First-principles data

We ran HSE06 on a substitutional Ca atom in diamond (carbon) and found that its nearest-neighbour Ca–C distance, charge state +2 is 1.93 Å, its Ca displacement from the ideal lattice site, charge state +2 is 0.21 Å, its nearest-neighbour Ca–C distance, charge state +1 is 1.82 Å, its Ca displacement from the ideal lattice site, charge state +1 is 0.54 Å, its nearest-neighbour Ca–C distance, charge state 0 is 1.82 Å and its Ca displacement from the ideal lattice site, charge state 0 is 0.50 Å.
When an unsupported (10-10) slab of corundum-type α-Al2O3 (space group R-3c) containing 12 cation layers (orientation referred to a 4.8 Å × 4.8 Å × 13.0 Å cell, in-plane strain ε_xx = ε_yy = +2%, uncovered faces) is calculated with r2SCAN+rVV10 (remark: not checked against measurements), the mean metal–ligand bond distance ⟨d⟩ in metal layer 1 numbered from the surface and averaged over the two faces is 1.777 Å, the mean metal–ligand bond distance ⟨d⟩ in metal layer 2 numbered from the surface and averaged over the two faces is 1.924 Å, the mean metal–ligand bond distance ⟨d⟩ in metal layer 3 numbered from the surface and averaged over the two faces is 1.906 Å, the mean metal–ligand bond distance ⟨d⟩ in metal layer 4 numbered from the surface and averaged over the two faces is 1.918 Å, the mean metal–ligand bond distance ⟨d⟩ in metal layer 5 numbered from the surface and averaged over the two faces is 1.914 Å and the mean metal–ligand bond distance ⟨d⟩ in metal layer 6 numbered from the surface and averaged over the two faces is 1.916 Å.
When gaseous MoO(NMe2)2 (name: bis(dimethylamido)oxomolybdenum) is calculated with B2GP-PLYP-D3(BJ)//ωB97X-D3(BJ) (remark: not checked against measurements; spin-contaminated), the vertical IE is 6.18 eV.
We ran rev-vdW-DF2 on Al(CH3O)I2 adsorbed on Al-terminated Al3Ta(110) and found that its intramolecular C–O bond length of the adsorbed species is 1.44 Å and its r_max(Al–I), adsorbate-internal bonds is 2.69 Å.